DFT results

Mg3Al2N4 (space group No. 15), electron carriers; r²SCAN + spin-orbit coupling; maximum power factor divided by relaxation time at 300 K: 2.2 ×10¹⁰ W/(m K² s); maximum power factor divided by relaxation time at 600 K: 6.1 ×10¹⁰ W/(m K² s); maximum power factor divided by relaxation time at 900 K: 11 ×10¹⁰ W/(m K² s)
tin thiohypodiphosphate (space group No. 7), p-type conduction; HSE06 + spin-orbit coupling; maximum power factor divided by relaxation time at 300 K: 16 ×10¹⁰ W/(m K² s); maximum power factor divided by relaxation time at 600 K: 29 ×10¹⁰ W/(m K² s); maximum power factor divided by relaxation time at 900 K: 33 ×10¹⁰ W/(m K² s)
LaSiP3 (space group No. 14), p-type conduction; r²SCAN + spin-orbit coupling (remark: The undoped crystal's own electrons and holes change the coefficient by 10 μV/K or more up to 10¹⁸ per cm³ at 900 K, and the second set's often at heavier doping and lower temperature too. Those values hang on the gap, and on giving electrons and holes the same relaxation time. r2SCAN usually makes a gap too narrow. HSE06 gives these bands a gap of 1.27 eV); maximum power factor divided by relaxation time at 300 K: 22 ×10¹⁰ W/(m K² s); maximum power factor divided by relaxation time at 600 K: 37 ×10¹⁰ W/(m K² s); maximum power factor divided by relaxation time at 900 K: 46 ×10¹⁰ W/(m K² s)
C10H14CdN4O4 (space group No. 2), electron carriers; r²SCAN + spin-orbit coupling; maximum power factor divided by relaxation time at 300 K: 7.3 ×10¹⁰ W/(m K² s); maximum power factor divided by relaxation time at 600 K: 11 ×10¹⁰ W/(m K² s); maximum power factor divided by relaxation time at 900 K: 14 ×10¹⁰ W/(m K² s)
ZnIr2Se4 (space group No. 227), p-type conduction; r²SCAN + spin-orbit coupling (remark: The undoped crystal's own electrons and holes change the coefficient by 10 μV/K or more up to 10¹⁸ per cm³ at 600 K and up to 10¹⁹ at 900 K, and the second set's often at heavier doping and lower temperature too. Those values, of which some even have their sign reversed, hang on the gap, and on giving electrons and holes the same relaxation time. r2SCAN usually makes a gap too narrow. HSE06 gives these bands a gap of 1.59 eV); maximum power factor divided by relaxation time at 300 K: 31 ×10¹⁰ W/(m K² s); maximum power factor divided by relaxation time at 600 K: 51 ×10¹⁰ W/(m K² s); maximum power factor divided by relaxation time at 900 K: 60 ×10¹⁰ W/(m K² s)
triclinic Na4P4O12·4H2O, electron carriers; r²SCAN + spin-orbit coupling; maximum power factor divided by relaxation time at 300 K: 3.1 ×10¹⁰ W/(m K² s); maximum power factor divided by relaxation time at 600 K: 8.6 ×10¹⁰ W/(m K² s); maximum power factor divided by relaxation time at 900 K: 15 ×10¹⁰ W/(m K² s)
CuAlGeTe4 (space group No. 82), electron carriers; HSE06 + spin-orbit coupling; (S²σ/τ)_max at T = 300 K subject to abs(S) ≥ 100 μV/K: 2.5 ×10¹⁰ W/(m K² s); (S²σ/τ)_max at T = 600 K subject to abs(S) ≥ 100 μV/K: 7.3 ×10¹⁰ W/(m K² s); (S²σ/τ)_max at T = 900 K subject to abs(S) ≥ 100 μV/K: 24 ×10¹⁰ W/(m K² s)
AgBi4F13 (space group No. 82), p-type conduction; r²SCAN + spin-orbit coupling (remark: The holes are so heavy that they may hop rather than move in bands, which the calculation assumes); maximum power factor divided by relaxation time at 300 K: 1.8 ×10¹⁰ W/(m K² s); maximum power factor divided by relaxation time at 600 K: 1.2 ×10¹⁰ W/(m K² s); maximum power factor divided by relaxation time at 900 K: 0.86 ×10¹⁰ W/(m K² s)
MgZn3Se4 (space group No. 215), electron carriers; HSE06 + spin-orbit coupling; maximum power factor divided by relaxation time at 300 K: 1.6 ×10¹⁰ W/(m K² s); maximum power factor divided by relaxation time at 600 K: 4.3 ×10¹⁰ W/(m K² s); maximum power factor divided by relaxation time at 900 K: 7.7 ×10¹⁰ W/(m K² s)
Ba5ZrN4F2 (space group No. 38), p-type conduction; r²SCAN + spin-orbit coupling (remark: The undoped crystal's own electrons and holes change the coefficient by 10 μV/K or more up to 10¹⁸ per cm³ at 900 K, and the second set's often at heavier doping and lower temperature too. Those values hang on the gap, and on giving electrons and holes the same relaxation time. r2SCAN usually makes a gap too narrow. HSE06 gives these bands a gap of 1.81 eV); (S²σ/τ)_max at T = 300 K subject to abs(S) ≥ 100 μV/K: 8.5 ×10¹⁰ W/(m K² s)
Hf3SnO8 (space group No. 3), electron carriers; r²SCAN + spin-orbit coupling; (S²σ/τ)_max at T = 600 K subject to abs(S) ≥ 100 μV/K: 14 ×10¹⁰ W/(m K² s)
scheelite-type sodium pertechnetate (space group No. 88), p-type conduction; r²SCAN + spin-orbit coupling; maximum power factor divided by relaxation time at 300 K: 17 ×10¹⁰ W/(m K² s); maximum power factor divided by relaxation time at 600 K: 27 ×10¹⁰ W/(m K² s); maximum power factor divided by relaxation time at 900 K: 30 ×10¹⁰ W/(m K² s)
AgScMo2O8 (space group No. 164), electron carriers; HSE06 + spin-orbit coupling; maximum power factor divided by relaxation time at 300 K: 23 ×10¹⁰ W/(m K² s); maximum power factor divided by relaxation time at 600 K: 42 ×10¹⁰ W/(m K² s); maximum power factor divided by relaxation time at 900 K: 47 ×10¹⁰ W/(m K² s)
Y3AgO6 (space group No. 2), p-type conduction; HSE06 + spin-orbit coupling; maximum power factor divided by relaxation time at 300 K: 22 ×10¹⁰ W/(m K² s); maximum power factor divided by relaxation time at 600 K: 33 ×10¹⁰ W/(m K² s); maximum power factor divided by relaxation time at 900 K: 40 ×10¹⁰ W/(m K² s)
BaIn2Te4 (space group No. 66), electron carriers; HSE06 + spin-orbit coupling; (S²σ/τ)_max at T = 300 K subject to abs(S) ≥ 100 μV/K: 2.2 ×10¹⁰ W/(m K² s); (S²σ/τ)_max at T = 600 K subject to abs(S) ≥ 100 μV/K: 15 ×10¹⁰ W/(m K² s)
Cd(BH4)2 (space group P42nm), electrons; HSE06 + spin-orbit coupling; (S²σ/τ)_max at T = 300 K subject to abs(S) ≥ 100 μV/K: 2.7 ×10¹⁰ W/(m K² s); (S²σ/τ)_max at T = 600 K subject to abs(S) ≥ 100 μV/K: 11 ×10¹⁰ W/(m K² s)